1. Sc3ZnGa2 (P4/mmm): PET-OMat-S (machine-learned potential) frequency of the lowest Γ-point optical mode (negative values denote imaginary frequencies) 102.4 cm-1
2. ordered Mg0.75Hg0.25S (P-43m), +3% (110) biaxial strain: HSE computed band gap E_g 2.67 eV
3. Mn2CoSn (F-43m): MS-PBEl N(E) within ~0.2 eV of E_F 0.650 states/eV per atom, Fermi velocity averaged over the Fermi surface 3.344 10⁵ m/s
4. CsAlTe2 (I4/mcm): r²SCAN cell volume per atom 38.0 Å^3/atom
5. LaNi4Zn2 (I4/mmm): HSE12+SOC computed band gap E_g 0.00 eV
6. ZrAu (P4/nmm): GGA-PBEsol ρ_ph(300 K) in the ab plane 12.65 micro-ohm cm, c-axis electron-phonon resistivity at 300 K 16.99 micro-ohm cm, electron-phonon coupling constant λ 0.249, electronic mean free path at T = 300 K 9.788 nm
7. Sr2Ir3Cu (R-3m): GGA-PBEsol room-temperature resistivity 94.8 micro-ohm cm
8. ordered BaSe0.75Te0.25 (Pmmm): GGA-PBEsol cell volume per atom 36.8 Å^3/atom
9. TaPdRhAl (I4/mmm): GGA-PBEsol polycrystalline longitudinal sound velocity 5.517 km/s, polycrystalline transverse sound velocity 2.990 km/s, θ_D from elastic constants 407.5 K
10. WV3S6Te2 (P3m1): PBEsol+DMFT computed band gap E_g 0.00 eV
11. CsMgBiBr6 (P312): HISS computed direct gap E_g,dir 4.781 eV
12. ZnPbO3 (R32): HSE computed band gap E_g 1.13 eV
13. Ir2InGa (P4/mmm): HSE (remark: without LO-TO splitting) highest-frequency Γ mode without LO–TO splitting 235 cm-1
14. V4AlSnC2 (P-6m2): r²SCAN frequency of the lowest Γ-point optical mode (negative values denote imaginary frequencies) 92.50 cm-1
15. Cd3Pt4Al (I4/mmm): GGA-PBEsol cell volume per atom 16.1 Å^3/atom
16. Ca2Pd2Zn (Immm): GGA-PBEsol bulk modulus 71 GPa